Calculated properties

* (110)-oriented MoNi₂Al surface in P4/mmm, 5.7 Å film: r²SCAN mean distance to the closest neighbouring atom 2.428 angstrom, geometric slab thickness excluding atomic radii 4.226 angstrom, minimum interatomic distance 2.341 angstrom
* (112̄0)-oriented CsYbS₂ surface in R3̄m, 5.9 Å film: HSE06 mean distance to the closest neighbouring atom 2.828 angstrom, geometric slab thickness excluding atomic radii 5.129 angstrom, minimum interatomic distance 2.533 angstrom
* (110)-oriented MgPb₄Se₅ surface in C2/m, 12.0 Å film: HSE06 mean distance to the closest neighbouring atom 2.779 angstrom, geometric slab thickness excluding atomic radii 10.96 angstrom, minimum interatomic distance 2.570 angstrom
* (110)-oriented La₅NS₄ surface in I4/mmm, 8.6 Å film: r²SCAN mean distance to the closest neighbouring atom 2.703 angstrom, geometric slab thickness excluding atomic radii 6.116 angstrom, minimum interatomic distance 2.378 angstrom